We ran HSE06 hybrid DFT on Au on Si's site next to interstitial C in diamond cubic Si (Fd-3m) (charge -2, spin 1/2, about Cs symmetry, nucleus: Si with 1 C at 1.81 Å and 3 Si at 2.34 to 2.42 Å, 1.81 Å from the atom with the most spin) and found that its net unpaired spin inside the atomic Voronoi polyhedron is 0.008 electrons, its s contribution to the site's PAW-sphere spin magnetisation is -0.003 electrons, its l = 1 component of the spin population in the atom's PAW sphere is -0.011 electrons and its d-orbital spin population in the atom's PAW sphere is 0.011 electrons.

When hafnium-site zirconium in m-hafnium oxide (charge -1, spin 1/2, about C1 symmetry, nucleus: Hf with 7 O at 2.07 to 2.25 Å, 3.32 Å from the atom with the most spin) is calculated with r²SCAN on HSE06 geometries, the net unpaired spin inside the atomic Voronoi polyhedron is 0.087 electrons.

When nitrogen-site germanium in beta-silicon nitride (charge +2, spin 1/2, on the N site with 3 Si at a mean 1.73 Å, about C1 symmetry, nucleus: Si with 3 N at 1.70 to 1.71 Å and 1 Ge at 2.23 Å, 2.23 Å from the atom with the most spin) is calculated with r²SCAN on HSE06 geometries (remark: this charge is never the stable one), the net unpaired spin inside the atomic Voronoi polyhedron is 0.026 electrons.

When a vacancy of C in 3C-SiC (F-43m) (3C polytype, charge +1, spin 1/2, about Cs symmetry, nucleus: Si with 4 C at 1.88 to 1.89 Å, 5.44 Å from the atom with the most spin, mean of 4 alike) is calculated with r²SCAN on HSE06 geometries, the net unpaired spin inside the atomic Voronoi polyhedron is 0.008 electrons.

We ran PBEsol on HSE06 geometries on the complex formed by the hydrogen interstitial and a vacant silicon site in alpha-quartz silica (#154) (charge -2, spin 1/2, about C1 symmetry, nucleus: Si with 5 O at 1.63 to 1.87 Å, 1.64 Å from the atom with the most spin) and found that its net unpaired spin inside the atomic Voronoi polyhedron is -0.011 electrons.